At the r2SCAN on HSE06 geometries level, Ge on La's site next to N on O's site in hexagonal La2O3 (P-3m1) (charge +1, spin 1/2, on the O site with 4 La at a mean 2.39 Å, about C1 symmetry, nucleus: La with 6 O at 2.36 to 2.69 Å and 1 N at 2.73 Å, 2.73 Å from the atom with the most spin) (remark: this charge is never the stable one; the isotropic part lacks core polarization) shows an isotropic part of the ¹³⁹La hyperfine tensor of 43.7 MHz and an axial component T of the ¹³⁹La A-tensor (A∥ = a_iso + 2T) of 16.6 MHz.
At the PBEsol on HSE06 geometries level, Ga on Al's site next to La on Al's site in α-Al2O3 (R-3c) (charge +2, spin 1, about C1 symmetry, nucleus: O with 4 Al at 1.85 to 2.00 Å, 2.51 Å from the atom with the most spin) shows an isotropic ¹⁷O HFCC of -2.48 MHz, a ¹⁷O dipolar hyperfine coupling T (A∥ = a_iso + 2T) of -6.19 MHz, a ¹⁷O quadrupolar coupling constant CQ of 1.41 MHz and a ∫(ρ↑ − ρ↓) dV over the atom's Voronoi cell of 0.075 electrons.
At the r²SCAN level, cadmium diffusing by the vacancy mechanism in cubic gold (Fm-3m) (on Au's site, paired with a vacancy of Au) (remark: this method missed its lab check on differences between solutes) shows an activation energy of diffusion with equilibrium vacancies of 0.87 eV and an activation energy for diffusion with a frozen-in vacancy concentration of 0.44 eV.
At the r²SCAN level, an added Ir atom in a-ZrSiO4 (charge +1, Fermi level at mid-gap, mean over cells' lowest sites) (remark: not checked against measurements; a learned potential made the glass) shows a solution energy relative to bulk Ir of 2.76 eV and a solution energy relative to a free Ir atom of -4.34 eV.